DFT results

a-InGaO (In:Ga = 1:5), In atom (bonded to 6 O; 2.92 Å from the defect) at interstitial H (charge +1; as a hydroxyl; nearest metals Ga at 2.5 Å, Ga at 2.6 Å, In at 2.8 Å, Ga at 2.8 Å and In at 2.9 Å) by r²SCAN (remark: not checked against measurements; a learned potential made the glass; without the cell's charged background, about 0.2 eV higher per unit of positive charge; with the core hole its sign may differ) → initial-state In 1s binding-energy shift (relative to its element's mean in the defect-free film) -0.12 eV, initial-state In 1s binding-energy shift (relative to the same atom without the defect) 0.32 eV
amorphous In-Ga-Zn oxide (In:Ga:Zn = 3:1:1), In atom (bonded to 5 O; to 6 O without the defect; 2.76 Å from the defect) at an O vacancy (charge +2; the missing O was bonded to 4 In; nearest metals In at 2.2 Å, In at 2.4 Å, In at 2.5 Å, In at 2.8 Å and Zn at 3.3 Å) by r²SCAN (remark: not checked against measurements; a learned potential made the glass; includes a lasting rearrangement of the glass; without the cell's charged background, about 0.2 eV higher per unit of positive charge; with the core hole its sign may differ) → initial-state In 1s binding-energy shift (relative to its element's mean in the defect-free film) 0.31 eV, initial-state In 1s binding-energy shift (relative to the same atom without the defect) 0.13 eV
a-InZnO (In:Zn = 1:2), In atom (bonded to 5 O; 3.70 Å from the defect) at interstitial H (charge +1; as a hydroxyl; nearest metals Zn at 2.4 Å, Zn at 2.4 Å, Zn at 2.5 Å, Zn at 2.6 Å and In at 2.8 Å) by r²SCAN (remark: not checked against measurements; a learned potential made the glass; without the cell's charged background, about 0.2 eV higher per unit of positive charge; with the core hole its sign may differ) → initial-state In 1s binding-energy shift (relative to its element's mean in the defect-free film) 0.18 eV, initial-state In 1s binding-energy shift (relative to the same atom without the defect) 0.02 eV
a-InGaO (In:Ga = 1:1), In atom (bonded to 6 O; 3.75 Å from the defect) at interstitial H (charge -1; as H on metal; nearest metals Ga at 1.7 Å, In at 1.8 Å, Ga at 2.7 Å, In at 3.1 Å and Ga at 3.3 Å) by r²SCAN (remark: not checked against measurements; a learned potential made the glass; usually not the lowest form at this charge; includes a lasting rearrangement of the glass; without the cell's charged background, about 0.2 eV higher per unit of positive charge; with the core hole its sign may differ) → initial-state In 1s binding-energy shift (relative to its element's mean in the defect-free film) -0.34 eV, initial-state In 1s binding-energy shift (relative to the same atom without the defect) 0.06 eV
a-InZnO (In:Zn = 5:1), In atom (neighbours O at 2.06, 2.06 and 2.17 Å; H at 1.85 and 1.94 Å; nearest metal In at 3.25 Å; 1.75 Å from the defect) at an O vacancy holding two H (charge 0; as two H on metals; the missing O was bonded to 3 In; nearest metals In at 1.8 Å, In at 2.3 Å, In at 2.4 Å, In at 3.1 Å and In at 3.3 Å) by r²SCAN (remark: not checked against measurements; a learned potential made the glass; with the core hole its sign may differ) → initial-state In 1s binding-energy shift (relative to its element's mean in the defect-free film) 0.38 eV, initial-state In 1s binding-energy shift (relative to the same atom without the defect) 0.44 eV
amorphous In-Ga-Zn-O (In:Ga:Zn = 5:1:6), In atom (bonded to 6 O; 3.97 Å from the defect) at an O vacancy holding one H (charge +1; as H on metal; the missing O was bonded to 2 In and 2 Zn; nearest metals In at 1.8 Å, In at 2.1 Å, Zn at 2.4 Å, Zn at 2.7 Å and Zn at 2.9 Å) by r²SCAN (remark: not checked against measurements; a learned potential made the glass; includes a lasting rearrangement of the glass; without the cell's charged background, about 0.2 eV higher per unit of positive charge; with the core hole its sign may differ) → initial-state In 1s binding-energy shift (relative to its element's mean in the defect-free film) -0.19 eV, initial-state In 1s binding-energy shift (relative to the same atom without the defect) 0.22 eV
a-InGaZnO₄ (cooling rate 270 K/ps), In atom (bonded to 6 O; 3.84 Å from the defect) at interstitial H (charge +1; as a hydroxyl; nearest metals Ga at 2.4 Å, Zn at 2.5 Å, Ga at 3.2 Å, Ga at 3.3 Å and In at 3.4 Å) by r²SCAN (remark: not checked against measurements; a learned potential made the glass; without the cell's charged background, about 0.2 eV higher per unit of positive charge; with the core hole its sign may differ) → initial-state In 1s binding-energy shift (relative to its element's mean in the defect-free film) 0.04 eV, initial-state In 1s binding-energy shift (relative to the same atom without the defect) 0.17 eV
a-InGaO (In:Ga = 1:2), In atom (bonded to 6 O; to 5 O without the defect; 2.96 Å from the defect) at interstitial H (charge -1; as a hydroxyl; nearest metals Ga at 2.3 Å, Ga at 2.5 Å, Ga at 2.5 Å, Ga at 2.6 Å and In at 3.0 Å) by r²SCAN (remark: not checked against measurements; a learned potential made the glass; metals trap two of the electrons, and in HSE06 such forms are almost never as stable as charge +1; includes a lasting rearrangement of the glass; without the cell's charged background, about 0.2 eV higher per unit of positive charge; with the core hole its sign may differ) → initial-state In 1s binding-energy shift (relative to its element's mean in the defect-free film) 0.69 eV, initial-state In 1s binding-energy shift (relative to the same atom without the defect) 0.15 eV